Computed values

compound & symmetry & case & method & mean outward relaxation of the nearest neighbours around the defect [Å] & maximum host-atom displacement [Å] \\
\hline
YIrSi & Pnma & neutral Ir-on-Y antisite, 24-atom cell & r²SCAN & -0.064 & 0.180 \\
Sc3Pt2Sn3 & P31m & neutral Sc vacancy, 24-atom cell & r²SCAN & -0.092 & 0.306 \\
Ti2Ga5 & P4/mbm & neutral Ti-on-Ga antisite (site 1 of 2), 42-atom cell & r²SCAN & 0.041 & 0.081 \\
Ga2AlTe3 & C2/m & neutral Te vacancy (next to 3 Ga), 36-atom cell & r2SCAN+D3(BJ) & -0.209 & 0.708 \\
AgRh5Se8 & I-4m2 & neutral Rh vacancy (4-fold site), 28-atom cell & r²SCAN & 0.056 & 0.063 \\
Pb7S2Se2Te3 & P-1 & neutral Pb vacancy (next to 2 Se and 4 Te), 28-atom cell & r²SCAN & 0.026 & 0.238 \\
HfRhP & P31m, no. 157 & $\mathrm{Rh_{P}}^{0}$ defect (next to 3 Hf and 6 Rh), 27-atom supercell & r²SCAN & 0.039 & 0.139 \\
MgCu$_{5}$ & F$\bar{4}$3m, no. 216 & $\mathrm{Mg_{Cu}}^{0}$ defect (6-fold site), 48-atom supercell & r²SCAN & 0.052 & 0.103 \\
ZrCu$_{7}$Al$_{5}$ & C2, no. 5 & $\mathrm{Cu_{Al}}^{0}$ defect (next to 4 Al, 6 Cu and 2 Zr), 26-atom supercell & r²SCAN & -0.032 & 0.101 \\
wurtz-stannite Cu$_{2}$MnSiS$_{4}$ & - & $\mathrm{Si_{Cu}}^{0}$ defect, 32-atom supercell & r²SCAN & 0.026 & 0.242 \\
CdRhF6 & R-3 & neutral Cd vacancy, 32-atom cell & r²SCAN & 0.042 & 0.094 \\
Cd5Zn3S8 & P3m1 & neutral Zn vacancy (site 3 of 3), 48-atom cell & r²SCAN & 0.131 & 0.190 \\
Ba$_{3}$Nb$_{4}$O$_{12}$ & Im$\bar{3}$m, no. 229 & $\mathrm{Ba_{Nb}}^{0}$ defect, 38-atom supercell & r²SCAN & 0.190 & 0.274 \\
Sr$_{3}$TiRuO$_{7}$ & I4mm, no. 107 & $\mathrm{Va_{Sr}}^{0}$ defect (site 1 of 3), 48-atom supercell & r²SCAN & 0.120 & 0.214 \\
CdZn3Te4 & P1 & neutral Cd-on-Zn antisite (site 2 of 3), 32-atom cell & r²SCAN & 0.145 & 0.149 \\
ordered Sr$_{0.5}$Ca$_{0.5}$MoO$_{4}$ & I$\bar{4}$m2, no. 119 & $\mathrm{Va_{Mo}}^{0}$ defect (site 2 of 2), 36-atom supercell & r²SCAN & -0.476 & 0.483 \\
Ga2AlBAs4 & R3m & neutral Al vacancy, 72-atom cell & r²SCAN & -0.273 & 0.283 \\
Ca2PdAu3In2 & P3m1 & neutral Ca vacancy (14-fold site), 32-atom cell & r²SCAN & -0.093 & 0.575 \\
Au$_{3}$InGaSn & P2$_{1}$/m, no. 11 & $\mathrm{Sn_{Ga}}^{0}$ defect, 24-atom supercell & r²SCAN & 0.136 & 0.184 \\
AuCu$_{5}$Ga$_{2}$ & I4/mmm, no. 139 & $\mathrm{Ga_{Cu}}^{0}$ defect (next to 8 Cu and 4 Ga), 32-atom supercell & r²SCAN & 0.032 & 0.085 \\
VTaC2 & P3 & neutral Ta vacancy (site 1 of 3), 36-atom cell & r²SCAN & 0.048 & 0.210 \\
ordered CdS$_{0.125}$Se$_{0.125}$Te$_{0.75}$ & R3m, no. 160 & $\mathrm{Va_{Te}}^{0}$ defect (site 3 of 6), 48-atom supercell & HSE06 & -0.422 & 0.862 \\
La$_{2}$ScAg & P4mm, no. 99 & $\mathrm{Ag_{Sc}}^{0}$ defect, 32-atom supercell & r²SCAN & -0.123 & 0.287 \\
ordered In$_{0.125}$Ga$_{0.375}$Al$_{0.5}$As & C2, no. 5 & $\mathrm{Va_{Al}}^{0}$ defect (site 1 of 3), 32-atom supercell & r²SCAN & -0.088 & 0.283 \\